Simulation summary

a single gas-phase pair of neutral Ga and Tc atoms (lowest electronic state found, head-on collision, by centre-of-mass energy) was studied in scalar-relativistic Hartree-Fock (remark: not checked against measurements), where its minimum internuclear distance at a collision energy of 1 eV equals 2.156 Å, its minimum internuclear distance at a collision energy of 3 eV equals 1.921 Å, its minimum internuclear distance at a collision energy of 10 eV equals 1.646 Å, its minimum internuclear distance at a collision energy of 30 eV equals 1.385 Å, its minimum internuclear distance at a collision energy of 100 eV equals 1.091 Å and its minimum internuclear distance at a collision energy of 300 eV equals 0.840 Å.
Within ωB97M-V//ωB97X-D3(BJ), the gas-phase dissociation GaH3(PMe3)⁺ (in loosely held pieces) → GaH2(PMe3) + H⁺ (remark: not checked against measurements) is found to have a dissociation energy D_0 of 9.36 eV.
Within transition-state theory on rev-vdW-DF2//r2SCAN+rVV10, the reaction Ru(EtCp)(NC4H4) → C11H12NRu* + H* (by C-H scission; Ru(EtCp)(NC4H4) = (ethylcyclopentadienyl)(pyrrolyl)ruthenium) at a full inhibitor layer of aniline (bound by aniline → C6H6N* + ½ H2; 1.9 per nm²) on clean ruthenium (0001) surface (1.57 nm² cell, gas at 10 Pa) (remark: not checked against measurements; a spectator ligand has slipped on or left its metal; no path to this product was searched; the inhibitors move aside, over an unknown barrier; with estimated vibrations) is found to have a base-10 logarithm of the reverse rate coefficient in s⁻¹ at 250 °C of 6.3.
Within rev-vdW-DF2//r2SCAN+rVV10, the reaction [C4H9S]* + W(CO)6 → [C4H9S]W(CO)5* + CO at a full inhibitor layer of butanethiol (bound by BuSH → C4H9S* + ½ H2; 5.6 per nm²) on bare TiN(100) surface (1.78 nm² cell) (remark: not checked against measurements; from a constrained structure, not a true saddle; the reference layer relaxed to a lower form) is found to have an apparent activation energy relative to the separated reactants of 5.18 eV.
tungsten substituted for silicon at the (113) twin boundary in C54-structured TiSi$_2$ (substituting on the most open Si site, one solute atom per 0.72 nm², with a the shortest axis and c the longest) was studied in DFT-r2SCAN (remark: not checked against measurements), where its segregation energy from substitutional solution in the TiSi$_2$ bulk (negative when the solute is bound) equals -1.81 eV.
Within r2SCAN+rVV10//rev-vdW-DF2, the reaction Ti(N(CH3)2)2* → Ti(N(CH3)2)* + N(CH3)2* on Al-terminated γ-TiAl(110) (remark: the same calculation in rev-vdW-DF2 missed its lab check; the energy of spin polarization is rev-vdW-DF2's; the slab's lower magnetic state isn't used) is found to have a forward activation barrier from the adsorbed reactant of 1.25 eV.
a free-standing (001) slab of monoclinic (P21/c) HfO$_2$ with 2 cation layers (in-plane lattice relaxed, with areas as cut, bare) was studied in HSE06 on r2SCAN+rVV10 geometries (remark: not checked against measurements; the film left that phase as it relaxed, and what it became depends on the search; the k-mesh can miss a band edge), where its ionisation potential averaged over the two faces equals 9.54 eV, its EA (average of both surfaces) equals 2.75 eV and its calculated band gap (counting any surface states) equals 6.79 eV.
Shear displacement of 1/2[1$\bar{1}$1] across the (110) slip plane in Nb (Im$\bar{3}$m) (under 2% compressive biaxial strain in the plane) was studied in PBEsol on r2SCAN geometries (remark: not checked against measurements), where its unstable SFE with out-of-plane relaxation only equals 680 mJ/m².
Within LAK on r2SCAN geometries, an O atom (neighbours Zn at 1.95 Å (which has 4 O), Zn at 1.99 Å (4 O), Zn at 2.00 Å (4 O), Zn at 2.02 Å (4 O); 2.69 Å from the defect) at interstitial H (charge 0; as H on metal; nearest metals Zn at 1.7 Å, Zn at 2.1 Å, Zn at 2.5 Å, Zn at 2.8 Å and Zn at 3.1 Å) in In-Zn-O in the amorphous phase (In:Zn at. ratio 1:3) (remark: a learned potential made the glass; the structure isn't a minimum in HSE06; this form is never the stable one in HSE06) is found to have a s-orbital spin population in the atom's PAW sphere of 0.003 electrons and an on-site p spin magnetisation within the PAW radius of 0.079 electrons.
W replacing Si (W$_\text{Si}$) in 3C-SiC (F$\bar{4}$3m) (charge +2) was studied in DFT-HSE06 (remark: from a small supercell, whose images affect the defect strongly), where its isotropic on-site force constant of W equals 40.7 eV/Å².
Ti replacing La (Ti$_\text{La}$) in hexagonal La$_2$O$_3$ (P$\bar{3}$m1) (in its lowest form at each charge) was studied in DFT-r2SCAN (remark: not checked against measurements), where its (+1/0) CTL above the VBM equals 3.60 eV, its dε(+1/0)/dP, referenced to the VBM equals -20 meV/GPa and its shift per unit pressure of the (+1/0) trap depth measured from the conduction band edge, E$_C$ − E$_T$ equals 21 meV/GPa.
vacancy-compensated Co-doped Hf$_{0.5}$Zr$_{0.5}$O$_2$ (monoclinic, P21/c) with 6.25% Co on cation sites and 3.12% vacancies on O sites (stress-free, one quasi-random Hf15Zr15Co2O62 cell) was studied in DFT-HSE06, where its mean static dielectric constant at fixed strain equals 17.6, its lowest principal clamped static permittivity ε^S equals 15.2, its ε$_2$^S (static, ε$_1$^S ≤ ε$_2$^S ≤ ε$_3$^S, principal values) equals 18.5 and its greatest principal value of the static relative permittivity tensor at zero strain change equals 19.3.
An In atom (with a share of the trapped electrons; neighbours O at 2.15, 2.17, 2.19 and 2.58 Å; nearest metal Ga at 2.65 Å; 1.97 Å from the defect) at an O vacancy holding one H (charge -1; as H on metal; the missing O was bonded to 2 In and 1 Ga; nearest metals Ga at 1.9 Å, In at 2.0 Å, In at 2.2 Å, Zn at 3.3 Å and Zn at 3.4 Å) in InGaZnO$_4$ in a low-density amorphous state at 4.75 g/cm³ was studied in HSE06 ΔSCF on r2SCAN geometries (remark: not checked against measurements; a learned potential made the glass; the structure isn't a minimum in HSE06; metals trap two of the electrons, and in HSE06 such forms are almost never as stable as charge +1; without the cell's charged background, about 0.2 eV higher per unit of positive charge), where its In 3d core-level shift (CLS) from the mean In binding energy in the pristine film equals 0.09 eV.
gaseous NHSiMe3 (name: trimethylsilylaminyl radical) was studied in ωB97X-D3(BJ), where its q$_{Hirshfeld}$ per CH$_3$ group equals -0.08 e, its stockholder (Hirshfeld) charge on Si equals 0.41 e, its Hirshfeld charge summed over the atoms of the NH moiety equals -0.17 e, its min. Hirshfeld spin on one CH$_3$ group equals 0.00, its highest CH$_3$ group spin population (Hirshfeld) equals 0.03 and its spin population (Hirshfeld) of the silicon atom equals 0.07.
Within r2SCAN-D4//ωB97X-D3(BJ), the gas-phase dissociative electron attachment e⁻ + GeH3Me → GeH2Me + H⁻ (remark: not checked against measurements) is found to have a thermochemical threshold at 0 K of 2.80 eV.
H atom transfer from adsorbed SiH$_2$F to the Si-terminated NbSi$_2$(10$\bar{1}$2) surface, leaving SiHF* was studied in harmonic transition-state theory on rev-vdW-DF2 (remark: this method missed its lab check on barriers; further bonds break past the saddle), where its log10(k$_f$/s⁻¹) at 200 °C equals 12.7, its log10(k$_f$/s⁻¹) at 300 °C equals 12.7 and its log10(k$_f$/s⁻¹) at 400 °C equals 12.8.
Within DFT-r2SCAN, Rh on Si's site in zinc-blende SiGe (F-43m) (an ordered alloy, net spin 1 μB at charge 0 and 0 μB at charge -1) (remark: the same atoms are lower as another defect; this method missed its lab check) is found to have a (0/−1) CTL above the VBM of 0.66 eV and a (0/−1) CTL below the CBM of 0.11 eV.
Within HSE06 on r2SCAN geometries, an In atom (bonded to 6 O; 3.93 Å from the defect) at interstitial H (charge -1; as H on metal; nearest metals In at 1.8 Å, Ga at 2.2 Å, Ga at 2.7 Å, Zn at 3.1 Å and In at 3.1 Å) in amorphous oxide with a metal composition of In:Ga:Zn = 1:2:1 (remark: such values missed their lab check, which had only other elements; a learned potential made the glass; usually not the lowest form at this charge) is found to have a nuclear quadrupole interaction constant C_Q(¹¹⁵In) of 238 MHz.
wurtzite AlN carrying Be on the cation sublattice at 2.08% site occupancy and O on the anion sublattice at 2.08% site occupancy (stress-free, one quasi-random Al47BeN47O cell) was studied in r2SCAN+rVV10, where its average effective coordination number of O equals 3.0 and its mean bond length at O sites equals 1.853 Å.
Cu replacing In (Cu$_\text{In}$) in bixbyite In$_2$O$_3$ (Ia$\bar{3}$) (charge -1, spin 1/2, on the In site with 6 O at a mean 2.19 Å, about C2 symmetry, nucleus: Cu with 4 O at 1.99 to 2.17 Å, part of the defect and with the most spin) was studied in r2SCAN on HSE06 geometries (remark: transition-metal guests' couplings missed their lab check; the orbital term is left out, and may be large), where its ⁶³Cu anisotropic HFCC T with A∥ = A$_{iso}$ + 2T equals -254 MHz.
Within LAK + Boltzmann transport with a constant relaxation time, Ta3S2 (Aem2) (r2SCAN structure, axes c < a < b) (remark: the same calculation in r2SCAN missed its lab check on Hall coefficients for a constant mean free path; its Fermi surface is small, so slight doping could change this greatly; so anisotropic that a polycrystal's value can lie far from the mean) is found to have an ordinary Hall coefficient R$_0$ at 295 K in a weak field parallel to a (negative for electron-like carriers) of 95.2 ×10⁻¹⁰ m³/C, an ordinary Hall coefficient for B ∥ b and ω$_{cτ}$ ≪ 1 at 295 K (R$_H$ < 0 for electrons) of -45.8 ×10⁻¹⁰ m³/C, a low-field ordinary Hall coefficient R$_H$ at 295 K for B ∥ c of -65.6 ×10⁻¹⁰ m³/C and a directional mean of the ordinary Hall coefficient for ω$_{cτ}$ ≪ 1 at 295 K (R$_H$ < 0 for electrons) of -5.40 ×10⁻¹⁰ m³/C.
N on O's site in amorphous In-Ga-Zn oxide (In:Ga:Zn = 1:1:2) (at an O site originally bonded to Ga at 1.86 Å, Ga at 1.88 Å, Zn at 1.99 Å) was studied in DD-PBE0 (remark: a learned potential made the glass; not checked against measurements, and a related check on crystals missed; one site in one model; includes a lasting rearrangement of the glass), where its (+1/−1) CTL below the CBM equals 1.61 eV and its (+1/−1) CTL above the VBM equals 1.81 eV.
gaseous MoCl5(NHtBu)⁻ (doublet, in loosely held pieces, anion of: (tert-butylamido)pentachloromolybdenum) was studied in ωB97X-D3(BJ), where its zero-point energy equals 3.841 eV.
Within r2SCAN+rVV10//rev-vdW-DF2, iPr-amd adsorbed on Cu(111) (iPr-amd: N,N'-diisopropylacetamidinate) (remark: the same calculation in rev-vdW-DF2 missed its lab check) is found to have a ΔE$_f$ (vs. CH$_4$(g), NH$_3$(g), H$_2$(g)) of 6.56 eV.